| compound | system | method | remark | net unpaired spin on all germanium atoms combined [electrons] | net unpaired spin on all indium atoms combined [electrons] | net unpaired spin on all nitrogen atoms combined [electrons] |
|---|---|---|---|---|---|---|
| α-germanium | nearest-neighbor In(Ge)–N(Ge) pair, q = -1, S = 1/2, nearly C_3v, lattice parameters fixed at experimental values | hybrid DFT (HSE06) | the cell is far too small for this state; sensitive to the k-mesh | 0.92 | 0.03 | 0.06 |